DFT results

compound, symmetry, theory, ρ_calc [g cm⁻³], formation energy with respect to competing phases [meV atom⁻¹], E_coh [eV atom⁻¹]
FO2PbSc, #63, r2SCAN+rVV10, 7.30, 137, 5.63